Computed values

When the reaction Mo(CH2CHCH2)Cp(CO)2* + O* → Mo(CH2CHCH2)(CO)2* + cyclo[CH(O)CHCHCHCH]* on Mo(110) precovered with 9.1 O per nm² (1.75 nm² cell) is calculated with RPBE//rev-vdW-DF2 (remark: the layer rearranges into a higher form than its reference, and a lower one may exist; the clean surface's value is doubtful; the barrier may be too low, as DFT didn't follow the whole path; only an estimate, as no saddle converged; the clean surface's cell may differ in width; it binds differently on the clean surface), the energy of the transition state less that on the clean surface, both relative to the gas is 2.85 eV.

When the reaction chd* → cyclo[CH2CHCHCHCHCH]* + H* on Ru(0001) precovered with 1.3 dmbd per nm² (1.59 nm² cell, chd: 1,3-cyclohexadiene, dmbd: 2,3-dimethylbutadiene) is calculated with optB88-vdW//rev-vdW-DF2 (remark: the same calculation in rev-vdW-DF2 missed its lab check on clean surfaces' barriers; the clean surface's cell may differ in width), the energy of the transition state less that on the clean surface, both relative to the gas is 0.28 eV.